DFT results

Formula & Symmetry & System & Method & Remark & Surface energy γ [J m-2] & experiment \\
\hline
NbC6 & R-3m & (01-11) slab & r²SCAN & perhaps lowered by a distortion & 0.7 & - \\
Mg2CdAs2 & I41/acd & (110) slab & r²SCAN & - & 0.6 & - \\
NbZn2Ga & Cmcm & (021) slab & r²SCAN & - & 1.4 & - \\
(SF3)(BF4) & I-42m & (411) surface & r2SCAN+rVV10 & - & 0.1 & - \\
Cs2PbCl2F2 & I4/mmm & (110) surface & r2SCAN+rVV10 & - & 0.2 & - \\
lead zirconium oxide & P21/c & (100) slab & r²SCAN & - & 0.0 & - \\
HfTiNi2Ge2 & P-4m2 & (110) slab, nonmagnetic calculation & r²SCAN & - & 2.3 & - \\
BiPtSe & P213 & (100) slab & r2SCAN+rVV10 & - & 0.7 & - \\
γ-germanium monotelluride & Pnma & (001) slab & r2SCAN+rVV10 & - & 0.4 & - \\
barium selenite & Cc & (010) slab & r²SCAN & - & 0.4 & - \\
Rb2WO3(TeO3) & P213 & (201) slab & r²SCAN & - & 0.4 & - \\
TaMo & Cmmm & (001) slab & r²SCAN & - & 3.0 & - \\
NaCa3Mn4Sn4 & P4mm & (001) slab & r²SCAN & - & 0.4 & - \\
4H-silicon carbide & - & (20-21) slab & r²SCAN & may be polar & 3.5 & SiC (phase not stated): mean surface energy 2.8 J/m² (ceramic) \\
Ca6CSb2O & Fm-3m & (110) surface & r²SCAN & - & 0.9 & - \\
As2Te2Se & R-3m & (0001) slab & r2SCAN+rVV10 & - & 0.1 & - \\